DFT results

Task: estimate the DFT-r2SCAN result for Au3Zn7 (C2/m).
Answer: elastic stiffness C46 7.9 GPa